Simulation summary

Formula	Case	Method	Remark	Result
Pca2₁ Hf0.5Zr0.5O2 with 6.25% Lu on cation sites, compensated by vacancies on 1.56% of O sites	(001) thin film under +2% biaxial strain, one quasirandom Hf15Zr15Lu2O63 supercell	r2SCAN+rVV10	-	effective coordination number of Lu 6.3; mean bond length of Lu 2.234 Å; effective coordination number of Hf 6.6; mean bond length of Hf 2.143 Å; effective coordination number of Zr 6.5; mean bond length of Zr 2.153 Å
anatase-phase TiO2 in which 1 Lu and 1 Ta replace Ti atoms in a cell of 8 formula units	most stable configuration found, fully relaxed cell, P2 symmetry	r2SCAN+rVV10	not checked against measurements; its symmetry isn't settled	effective coordination number of Lu 5.8; largest displacement of Lu from its ideal site 0.00 Å; mean bond length of Ta 1.956 Å; shortest bond of Ta 1.916 Å; effective coordination number of Ta 5.6; largest displacement of Ta from its ideal site 0.00 Å